Calculated properties

SCAN run on BaTi₂HfO₆ in P4/mmm, tetragonal finished: N(E) within ~0.2 eV of EF = 0.483 states/eV per atom
DFT (PBE) run on WTi₃Si₄ in Pmm2, orthorhombic, biaxially strained by -1% in the (001) plane finished: N(E) within ~0.2 eV of EF = 0.551 states/eV per atom, elastic strain energy = 2.895 meV/atom, average in-plane stress (tensile positive) = -2.688 GPa
DFT (PBEsol) run on Hf₂Nb₂N₃ in R3m, rhombohedral finished: N(E) within ~0.2 eV of EF = 0.544 states/eV per atom
SCAN run on V2MoRu in Fm-3m, at 1.5 GPa finished: N(E) within ~0.2 eV of EF = 0.393 states/eV per atom
r²SCAN+rVV10 run on TaWS₂Se₂ in P3m1, trigonal finished: N(E) within ~0.2 eV of EF = 0.408 states/eV per atom
DFT (PBE) run on SiSn in R3m, rhombohedral finished: N(E) within ~0.2 eV of EF = 0.094 states/eV per atom
DFT (PBEsol) run on IrRhAl₂ in P4/mmm, tetragonal, under biaxial strain of +2% in the (001) plane, other dimensions fixed finished: N(E) within ~0.2 eV of EF = 0.301 states/eV per atom, average band velocity magnitude at EF = 4.264 10⁵ m/s, elastic strain energy = 16.16 meV/atom, average in-plane stress (tensile positive) = 9.484 GPa
DFT (PBEsol) run on Au3In3N2Sb2 in P4mm, on the lattice of Au3In3N2Bi2 finished: N(E) within ~0.2 eV of EF = 0.437 states/eV per atom
DFT (PBEsol) run on L12 PtAu₃, +1% axial strain along [111] at fixed cross-section (remark: doubtful: the k-mesh, or the interpolation on it, may be too coarse) finished: N(E) within ~0.2 eV of EF = 0.469 states/eV per atom, average band velocity magnitude at EF = 6.767 10⁵ m/s
DFT (PBE) run on Ba₂MnFeO₆ in P4/mmm, tetragonal finished: N(E) within ~0.2 eV of EF = 0.317 states/eV per atom, spin polarization near the Fermi level = 66.54 %, highest spin magnetic moment among all atomic sites = 3.070 μ_B
DFT-LDA run on Cd₂InN in Cmcm, orthorhombic (remark: doubtful: it relaxed to a cell whose proportions differ from the given one's by over 8%) finished: N(E) within ~0.2 eV of EF = 0.276 states/eV per atom
DFT (PBE) run on CsCl-type MgAg, at p = 8 GPa finished: N(E) within ~0.2 eV of EF = 0.258 states/eV per atom, average band velocity magnitude at EF = 13.49 10⁵ m/s
PBE+D3(BJ) run on Bi₂Sb₂P₃I₃ in Cm, monoclinic, biaxially strained by +0.5% in the (001) plane finished: N(E) within ~0.2 eV of EF = 0.338 states/eV per atom, elastic strain energy = 0.274 meV/atom, average in-plane stress (tensile positive) = 0.229 GPa
r2SCAN meta-GGA run on CoAg₂Cu in P6̄m2, hexagonal, biaxially strained by +1% in the (0001) plane finished: N(E) within ~0.2 eV of EF = 0.436 states/eV per atom, average band velocity magnitude at EF = 6.486 10⁵ m/s, spin polarization near the Fermi level = -37.20 %, highest spin magnetic moment among all atomic sites = 2.106 μ_B
DFT (PBEsol) run on Nb2CuAl in Pmmm, -0.5% biaxial strain in the (001) plane finished: N(E) within ~0.2 eV of EF = 0.651 states/eV per atom, elastic strain energy = 0.590 meV/atom, average in-plane stress (tensile positive) = -1.224 GPa
rSCAN run on TaNb₄C₅ in C2/m, monoclinic finished: N(E) within ~0.2 eV of EF = 0.333 states/eV per atom
DFT (PBEsol) run on MoNbWC3 in P3m1 finished: N(E) within ~0.2 eV of EF = 0.413 states/eV per atom
r2SCAN meta-GGA run on HfSnS₄ in Cmmm, orthorhombic finished: N(E) within ~0.2 eV of EF = 0.041 states/eV per atom
DFT (PBE) run on GaCrP in P6̄2m, hexagonal finished: N(E) within ~0.2 eV of EF = 0.710 states/eV per atom, spin polarization near the Fermi level = -1.50 %, highest spin magnetic moment among all atomic sites = 0.810 μ_B
r2SCAN meta-GGA run on MnFePd₃Ni₃ in Pmmm, orthorhombic, +2.4% axial strain along [010] at fixed cross-section finished: N(E) within ~0.2 eV of EF = 0.494 states/eV per atom, spin polarization near the Fermi level = -43.96 %, highest spin magnetic moment among all atomic sites = 4.036 μ_B, elastic strain energy = 5.783 meV/atom, uniaxial tensile stress (negative in compression) = 5.811 GPa
DFT-LDA run on La₂CoSnO₆ in Fm3̄m, cubic finished: N(E) within ~0.2 eV of EF = 0.196 states/eV per atom, spin polarization near the Fermi level = -1.79 %, highest spin magnetic moment among all atomic sites = 0.105 μ_B
r2SCAN meta-GGA run on PtCo3Si4 in R3 finished: N(E) within ~0.2 eV of EF = 0.424 states/eV per atom
DFT (PBE) run on Cr₄MnFeB₄ in P4/m, tetragonal, using the Mo₄MnFeB₄ cell parameters finished: N(E) within ~0.2 eV of EF = 0.841 states/eV per atom, spin polarization near the Fermi level = 16.89 %, highest spin magnetic moment among all atomic sites = 2.173 μ_B
DFT (PBE) run on NdAlSi in I4₁md, tetragonal, under biaxial strain of +3% in the (001) plane, other dimensions fixed finished: N(E) within ~0.2 eV of EF = 1.440 states/eV per atom, spin polarization near the Fermi level = 76.80 %, highest spin magnetic moment among all atomic sites = 3.083 μ_B, elastic strain energy = 17.86 meV/atom, average in-plane stress (tensile positive) = 3.983 GPa